Computed values

| Compound | Space group | System | Theory | Remark | Result | lab value |
|---|---|---|---|---|---|---|
| moganite (SiO2) | C2/c | (001) surface, 13.7 Å film | DFT-r2SCAN | - | ionization potential (IP) 7.0 eV | SiO2 (amorphous): ionisation energy = 9.4 eV |
| trigonal ordered Hf₀.₅Ti₀.₅Te₂ | P-3m1 | neutral V_Te (next to 3 Hf), 24-atom cell | DFT (LDA) | - | near-Fermi-level density of states (DOS, window half-width ≈ 0.4 eV) 0.538 states/eV per atom | - |
| monoclinic indium scandium aluminum oxide (InScAl₂O₆) | P2₁/c | (010) facet, 7.7 Å film | DFT (LDA) | - | ionization potential (IP) 6.6 eV | - |
| orthorhombic potassium iodide (KI) | Immm | S_I, under -2.25% of biaxial strain in the (110) plane, 1 in 16 | DFT (LDA) | - | M_tot per cell 1 μ_B; largest on-site spin moment 0.806 μ_B | - |
| monoclinic ordered CsMgBr₁.₅I₁.₅ | Pm | Te_I (site 1 of 3), 16.7% Te | PBE+D3(BJ) | doubtful | M_tot per cell 0.333 μ_B; largest on-site spin moment 0.118 μ_B | - |
| orthorhombic MgPb intermetallic | Pmma | (001) facet, 10.7 Å film | DFT-PBEsol | - | average nearest-neighbor distance ⟨dNN⟩ 3.149 Å; height difference between the highest and lowest nuclei in the film 7.927 Å; minimum interatomic distance 3.125 Å | - |
| monoclinic CaBa₂B₂O₆ | C2/m | (100) facet, 12.6 Å film | DFT-PBEsol | - | γ_surf 0.9 J/m² | - |
| HfN | P63/mmc | (10-10) surface, 10.9 Å film | PET-OMat-S (machine-learned potential) | - | γ_surf 1.5 J/m² | - |
| rhombohedral magnesium beryllium cadmium telluride (Mg₂BeCd₂Te₅) | R3m | (11-20) facet, 9.0 Å film | r²SCAN+rVV10 | - | ionization potential (IP) 5.8 eV | - |
| monoclinic tin platinum sulfide (SnPt₂S₆) | C2/m | - | r²SCAN+D3(BJ) | - | cell length a 12.76 Å; b-axis length 3.578 Å; lattice parameter c 8.463 Å; volumetric mass density 6.223 g/cm^3; average nearest-neighbor distance ⟨dNN⟩ 2.404 Å; lattice angle β of the conventional cell 104.3 deg | - |
| tetragonal ordered TlInI₀.₅Cl₀.₅Br | P4mm | - | DFT-PBE | - | excess enthalpy over a mechanical mixture of P4mm TlInClBr and P4mm TlInIBr 4.580 meV/atom | - |
| orthorhombic CrSBr | Pmmn | 2D sheet, 2 layers | rVV10 | - | ionization potential (IP) 5.9 eV | - |
| trigonal ordered MgS₀.₅Se₀.₅ | P3m1 | (11-20) facet, 10.4 Å film | HSE06@PBE | - | calculated band gap 3.9 eV | - |
| orthorhombic Zr₂HfCN₂ | Cmcm | - | DFT-PBE | - | mean atomic volume 12 Å³/atom | - |
| cubic ordered Mg₀.₇₅Zn₀.₂₅O | Pm-3m | Cu_Mg, 1 in 12 | DFT-r2SCAN | - | cell length a 4.225 Å; avg. dopant–NN distance (6 neighbors) 2.131 Å; volumetric strain based on volume per atom 0.154 % | - |
| monoclinic HSnPO₃ | Cc | - | r²SCAN+rVV10 | - | mean interlayer spacing ⟨d⟩ 6.020 Å | - |
| cuprite-type Ag₂O | - | - | DFT-r2SCAN | - | calculated lowest direct bandgap 0.293 eV | band gap = 1.2 eV |
| monoclinic ordered BiSbSe₁.₅Te₁.₅ | C2/m | 2D sheet, 2 layers | DFT-HSE06 | - | calculated band gap 0.6 eV | - |
| monoclinic platinum germanide (Pt₃Ge) | C2/m | (010) facet, 11.7 Å film | DFT-PBE | doubtful: it includes the strain energy of another functional's geometry | γ_surf 1.6 J/m² | - |
| CsO2 | I4/mmm | neutral C interstitial, under -2% of biaxial strain in the (001) plane, 24-atom cell | DFT-PBEsol | - | near-Fermi-level density of states (DOS, window half-width ≈ 0.4 eV) 0.797 states/eV per atom | - |
| CsCl-type RuSi | Pm-3m | Pd substituting for Ru, 6.25% Pd | DFT-PBEsol | - | cell length a 2.919 Å; avg. dopant–NN distance (8 neighbors) 2.570 Å; volumetric strain based on volume per atom 0.910 % | - |
| rock-salt TiN | Fm-3m | - | SevenNet-l3i5 (machine-learned potential) | - | formation energy per atom -1.8 eV per atom | formation enthalpy = -336 kJ/mol (NaCl type, 298 K) |
| trigonal ordered Hf₀.₇₅Ti₀.₂₅SSe | P3m1 | neutral V_Se (site 1 of 4), 48-atom cell | DFT-PBE | doubtful: the moment doesn't fit the electron count, so bands are partly filled on this k-mesh | calculated highest occupied to lowest unoccupied eigenvalue gap 0.000 eV | - |
| tetragonal zinc germanide (Zn₃Ge) | I4/mmm | (100) facet, 8.1 Å film | DFT-PBE | - | average nearest-neighbor distance ⟨dNN⟩ 2.573 Å; height difference between the highest and lowest nuclei in the film 8.742 Å; minimum interatomic distance 2.511 Å | - |
| Ta3WMo3 | R3m | Sc substituting for Ta (site 3 of 3), under -2.25% of biaxial strain in the (0001) plane, 1 in 12 | DFT-PBEsol | - | near-Fermi-level density of states (DOS, window half-width ≈ 0.4 eV) 0.559 states/eV per atom | - |
| CuO | P42/mmc | (101) surface, 10.1 Å film | DFT-PBE | - | near-Fermi-level density of states (DOS, window half-width ≈ 0.2 eV) 0.589 states/eV per atom | - |
| tetragonal yttrium titanium germanide (YTiGe) | P4/nmm | neutral Hᵢ, 24-atom cell, from the pure elements | DFT-PBEsol | - | E_f -0.9 eV | - |
| hexagonal strontium chromium nitride (Sr₃CrN₃) | P6₃/m | (0001) facet, 13.1 Å film | PET-OMat-S (machine-learned potential) | - | γ_surf 0.5 J/m² | - |
| EuCd2As2 | P-3m1 | (0001) surface, 21.3 Å film | DFT-PBEsol | - | net magnetization 1.4 Bohr magnetons per atom | - |
| cubic mercury telluride (HgTe) | F-43m | (110) facet, 14.0 Å film | HSEsol | - | calculated band gap 0.8 eV | bulk HgTe (F-43m): band gap = 0.0 eV (300 K) |
| rock-salt HfC | - | (001) facet, 9.2 Å film | DFT (LDA) | - | average nearest-neighbor distance ⟨dNN⟩ 2.241 Å; height difference between the highest and lowest nuclei in the film 6.869 Å; minimum interatomic distance 2.199 Å | - |
| orthorhombic sodium manganese iron arsenide (NaMnFeAs₂) | Cmme | - | SevenNet-0 (machine-learned potential) | - | Voigt–Reuss–Hill shear modulus 13.40 GPa; E_VRH 36.49 GPa; highest Gamma-point phonon wavenumber of the calculated cell 310.6 1/cm | - |